Calculated properties

- amorphous In-Ga-Zn-O (In:Ga:Zn = 3:2:1), In atom (neighbours O at 2.12, 2.13, 2.13, 2.17 and 2.18 Å; nearest metal Zn at 2.99 Å; 2.37 Å from the defect) at an O vacancy (charge +2; the missing O was bonded to 2 In and 1 Ga; nearest metals Ga at 2.1 Å, In at 2.4 Å, In at 2.4 Å, In at 3.5 Å and Ga at 3.7 Å): r2SCAN (remark: not checked against measurements; a learned potential made the glass; without the cell's charged background, about 0.2 eV higher per unit of positive charge; with the core hole its sign may differ) initial-state In 1s core-level binding energy shift relative to the In average in the defect-free film 0.18 eV, In 1s BE shift (initial state only, same atom, defective minus pristine) 0.67 eV
- amorphous In-Zn oxide (In:Zn = 5:1), In atom (bonded to 5 O; 2.34 Å from the defect) at an O vacancy (charge 0; the missing O was bonded to 3 In; nearest metals In at 2.3 Å, In at 2.3 Å, In at 2.4 Å, In at 2.8 Å and In at 3.2 Å): r2SCAN (remark: not checked against measurements; a learned potential made the glass; with the core hole its sign may differ) initial-state In 1s core-level binding energy shift relative to the In average in the defect-free film 0.55 eV, In 1s BE shift (initial state only, same atom, defective minus pristine) 0.33 eV
- In-Zn-O in the amorphous phase (In:Zn at. ratio 1:1), In atom (bonded to 5 O and 1 H; to 6 O without the defect; 2.25 Å from the defect) at an O vacancy with one H 3.4 Å away (charge -1; as H on metal; the missing O was bonded to 3 In and 1 Zn; the metals nearest to the vacant site are Zn at 1.6 Å, In at 1.9 Å, In at 1.9 Å, In at 2.8 Å and In at 3.4 Å): r2SCAN (remark: not checked against measurements; a learned potential made the glass; it may ionize in a larger cell; metals trap two of the electrons, and in HSE06 such forms are almost never as stable as charge +1; without the cell's charged background, about 0.2 eV higher per unit of positive charge; with the core hole its sign may differ) initial-state In 1s core-level binding energy shift relative to the In average in the defect-free film 0.43 eV, In 1s BE shift (initial state only, same atom, defective minus pristine) 0.32 eV
- amorphous-phase In2O3, In atom (with a share of the trapped electrons; neighbours O at 2.14, 2.17, 2.24 and 2.24 Å; nearest metal In at 3.09 Å; 1.69 Å from the defect) at an O vacancy (charge 0; the missing O was bonded to 4 In; nearest metals In at 1.7 Å, In at 2.0 Å, In at 2.3 Å, In at 2.7 Å and In at 3.4 Å): r2SCAN (remark: not checked against measurements; a learned potential made the glass; with the core hole its sign may differ) initial-state In 1s core-level binding energy shift relative to the In average in the defect-free film 0.50 eV, In 1s BE shift (initial state only, same atom, defective minus pristine) 0.25 eV
- amorphous In-Ga-Zn-O (In:Ga:Zn = 4:1:1), In atom (with a share of the trapped electrons; neighbours O at 2.13, 2.23, 2.25 and 2.53 Å; nearest metal In at 2.96 Å; 1.79 Å from the defect) at an O vacancy (charge 0; the missing O was bonded to 4 In; nearest metals In at 1.8 Å, In at 2.1 Å, In at 2.2 Å, In at 2.8 Å and In at 3.5 Å): r2SCAN (remark: not checked against measurements; a learned potential made the glass; includes a lasting rearrangement of the glass; with the core hole its sign may differ) initial-state In 1s core-level binding energy shift relative to the In average in the defect-free film 0.56 eV, In 1s BE shift (initial state only, same atom, defective minus pristine) 0.06 eV